DFT results

With r2SCAN+rVV10, we obtain for rhombohedral Br6 Na3 Sc1 [R3, No. 146] a hole self-trapping energy of 0.75 eV and a STH level depth of 2.24 eV.